DFT results

Q: What does DFT (r2SCAN) give for AuSbS (P213)?
A: The field gradient Vzz (Sb) is 16.6 ×10²¹ V/m², the field gradient's asymmetry (Sb) is 0.00, the quadrupole coupling size (Sb) is 217 MHz, the highest NQR line (Sb) is 65.2 MHz, the field gradient Vzz (S) is 5.61 ×10²¹ V/m² and the field gradient's asymmetry (S) is 0.00.

Q: What does DFT (r2SCAN) give for rhombohedral Sc2Co3Ru (R-3m)?
A: The field gradient Vzz (Sc) is 0.84 ×10²¹ V/m², the field gradient's asymmetry (Sc) is 0.00, the quadrupole coupling size (Sc) is 4.45 MHz, the highest NQR line (Sc) is 0.954 MHz, the field gradient Vzz (Co) is -4.71 ×10²¹ V/m² and the field gradient's asymmetry (Co) is 0.23.